First-principles data

## bixbyite In2O3 in Ia-3, N on O's site next to a vacancy of O, net spin 1 μB at charge +2 and 0 μB at charge +1, in a metastable form at charge +1
DD-r2SCAN results
remark: one charge is never the lowest (negative U); such values missed their lab check
relaxation energy (charge +2, from the geometry of charge +1): 1.06 eV
Huang Rhys factor (charge +2, from the geometry of charge +1): 37
effective phonon energy (charge +2, along the +2/+1 configuration coordinate): 25 meV
relaxation energy (charge +1, from the geometry of charge +2): 1.08 eV
Huang Rhys factor (charge +1, from the geometry of charge +2): 30
effective phonon energy (charge +1, along the +2/+1 configuration coordinate): 32 meV

## Si, complex of an interstitial vanadium atom and a substitutional Au dopant, net spin 2 μB at charge 0 and 3 μB at charge -1
HSE06 results
remark: such values missed their lab check
relaxation energy (charge 0, from the geometry of charge -1): 0.09 eV
Huang Rhys factor (charge 0, from the geometry of charge -1): 4.7
effective phonon energy (charge 0, along the 0/-1 configuration coordinate): 20 meV
relaxation energy (charge -1, from the geometry of charge 0): 0.12 eV
Huang Rhys factor (charge -1, from the geometry of charge 0): 5.4
effective phonon energy (charge -1, along the 0/-1 configuration coordinate): 22 meV

## monoclinic HfO2, complex of Si substituting for Hf and C substituting for O, on the O site with 4 Hf neighbours at a mean 2.20 Å, net spin 0 μB at charge 0 and 1 μB at charge -1
r2SCAN results
remark: it has rearranged away from the named sites; one charge is never the lowest (negative U); a lower electronic state was found; such values missed their lab check
relaxation energy (charge 0, from the geometry of charge -1): 1.82 eV

## AlN, interstitial O atom, net spin 0 μB at charge 0 and 1 μB at charge -1
DD-r2SCAN results
remark: one charge is never the lowest (negative U); from an extrapolated curve; such values missed their lab check
relaxation energy (charge -1, from the geometry of charge 0): 4.82 eV

## monoclinic ZrO2 in P21/c, Sr on Zr's site, net spin 1 μB at charge -1 and 0 μB at charge -2
DD-r2SCAN results
remark: one charge is never the lowest (negative U); from an extrapolated curve; such values missed their lab check
relaxation energy (charge -1, from the geometry of charge -2): 1.37 eV
Huang Rhys factor (charge -1, from the geometry of charge -2): 34

## alpha-quartz SiO2 in P3221, C on O's site next to interstitial K, net spin 2 μB at charge +1 and 1 μB at charge 0, in a metastable form at charge +1
HISS results
remark: a lower electronic state was found; such values missed their lab check
relaxation energy (charge +1, from the geometry of charge 0): 2.48 eV
relaxation energy (charge 0, from the geometry of charge +1): 1.42 eV

## beta-Ga2O3, complex of the O vacancy and Al substituting for Ga, on the Ga site with 6 O neighbours at a mean 2.00 Å and the O site with 4 Ga neighbours at a mean 2.01 Å, net spin 0 μB at charge +2 and 1 μB at charge +1, in a metastable form at charge +1
HISS results
remark: one charge is never the lowest (negative U); it has rearranged away from the named sites; the pair isn't bound at some charges; from an extrapolated curve; such values missed their lab check
relaxation energy (charge +1, from the geometry of charge +2): 1.00 eV
Huang Rhys factor (charge +1, from the geometry of charge +2): 31

## GaAs, complex of an interstitial H atom and S substituting for As, net spin 0 μB at charge +2 and 1 μB at charge +1, in a metastable form at charge +1
r2SCAN results
remark: one charge is never the lowest (negative U); the pair isn't bound at some charges; such values missed their lab check
relaxation energy (charge +2, from the geometry of charge +1): 0.35 eV
Huang Rhys factor (charge +2, from the geometry of charge +1): 18
effective phonon energy (charge +2, along the +2/+1 configuration coordinate): 19 meV
effective phonon energy (charge +1, along the +2/+1 configuration coordinate): 17 meV
emission width at 0 K (hole capture at charge +1): 0.19 eV

## HfZrO4 in Pc, Si substituting for Hf, net spin 1 μB at charge -1 and 0 μB at charge -2
HSE06 results
remark: such values missed their lab check
relaxation energy (charge -1, from the geometry of charge -2): 1.34 eV
Huang Rhys factor (charge -1, from the geometry of charge -2): 29
effective phonon energy (charge -1, along the -1/-2 configuration coordinate): 42 meV
relaxation energy (charge -2, from the geometry of charge -1): 1.01 eV
Huang Rhys factor (charge -2, from the geometry of charge -1): 23
effective phonon energy (charge -2, along the -1/-2 configuration coordinate): 37 meV

## α-Al2O3, complex of the O vacancy and C substituting for Al, net spin 1 μB at charge 0 and 2 μB at charge -1
HISS results
remark: it has rearranged away from the named sites; one charge is never the lowest (negative U); the same atoms are lower as another defect; such values missed their lab check
relaxation energy (charge 0, from the geometry of charge -1): 2.17 eV
relaxation energy (charge -1, from the geometry of charge 0): 4.18 eV

## InGaZnO4 in P2/m, complex of Zn on the Ga site and N substituting for O, with its cations ordered, on the O site with 2 Ga + 2 Zn neighbours at a mean 1.99 Å, net spin 2 μB at charge +2 and 1 μB at charge +1, in a metastable form at charge +2
r2SCAN results
remark: one charge is never the lowest (negative U); from an extrapolated curve; such values missed their lab check
relaxation energy (charge +2, from the geometry of charge +1): 0.83 eV
Huang Rhys factor (charge +2, from the geometry of charge +1): 32

## 3C-SiC, B substituting for C, net spin 2 μB at charge +1 and 1 μB at charge 0
HSE06 results
remark: from an extrapolated curve; such values missed their lab check
relaxation energy (charge +1, from the geometry of charge 0): 0.29 eV
Huang Rhys factor (charge +1, from the geometry of charge 0): 4.6